Calculated properties

reaction NbOBr2(g) + e⁻ → NbOBr⁺(g) + Br(g) + 2e⁻
functional: ωB97M-V//ωB97X-D3(BJ)
remark: not checked against measurements
thermochemical threshold at 0 K: 11.89 eV

gas-phase ion-pair formation e⁻ + AlMe(NMe2) → AlMe⁺ + NMe2⁻ + e⁻
functional: PBE0-D3(BJ)//ωB97X-D3(BJ)
remark: not checked against measurements
thermochemical threshold at 0 K: 9.65 eV

gas-phase ion-pair process e⁻ + Nb(NH2)2 → Nb(NH2)⁺ + NH2⁻ + e⁻
functional: PBE0-D3(BJ)//ωB97X-D3(BJ)
remark: not checked against measurements
thermochemical threshold at 0 K: 9.97 eV

gas-phase dissociative ionization e⁻ + Ga(NEtMe)2 → Ga(NEtMe)⁺ + NEtMe + 2 e⁻
functional: PBE0-D3(BJ)//ωB97X-D3(BJ)
remark: not checked against measurements
thermochemical threshold at 0 K: 8.18 eV

reaction WF2Cl2(g) + e⁻ → WFCl2⁺(g) + F(g) + 2e⁻
functional: ωB97M-V//ωB97X-D3(BJ)
remark: not checked against measurements; a ground state's spin is unsure
thermochemical threshold at 0 K: 13.37 eV

gas-phase ion-pair formation e⁻ + InMe2Br → InMe2⁺ + Br⁻ + e⁻
functional: ωB97M-V//ωB97X-D3(BJ)
remark: not checked against measurements
thermochemical threshold at 0 K: 6.35 eV

dissociation of an isolated SnClI molecule into SnI and Cl⁻ upon capture of a free electron
functional: PBE0-D3(BJ)//ωB97X-D3(BJ)
remark: not checked against measurements
thermochemical threshold at 0 K: 0.29 eV

gas-phase dissociative ionization e⁻ + GeMeF2 → GeF2 + CH3⁺ + 2 e⁻
functional: ωB97M-V//ωB97X-D3(BJ)
remark: not checked against measurements
thermochemical threshold at 0 K: 10.68 eV

gas-phase EI fragmentation pathway Co(O)H2 + e⁻ → Co(O)H + H⁺ + 2e⁻
functional: B2GP-PLYP-D3(BJ)//ωB97X-D3(BJ)
remark: not checked against measurements; the double hybrid and the other functionals disagree; spin-contaminated; a species has a lower, rearranged form; the neutral has a lower form
thermochemical threshold at 0 K: 13.71 eV

the gas-phase dissociative electron attachment e⁻ + CuHCl → CuH⁻ + Cl
functional: B2GP-PLYP-D3(BJ)//ωB97X-D3(BJ)
remark: not checked against measurements
thermochemical threshold at 0 K: 1.52 eV

gas-phase dissociative electron attachment e⁻ + Ir(acac) → Ir + acac⁻, acac: acetylacetonato
functional: PBE0-D3(BJ)//ωB97X-D3(BJ)
remark: not checked against measurements; includes a large, rough spin-orbit shift
thermochemical threshold at 0 K: 0.46 eV

gas-phase ion-pair dissociation e⁻ + ZnCl2(C2H4) → ZnCl(C2H4)⁺ + Cl⁻ + e⁻
functional: r2SCAN-D4//ωB97X-D3(BJ)
remark: not checked against measurements
thermochemical threshold at 0 K: 7.52 eV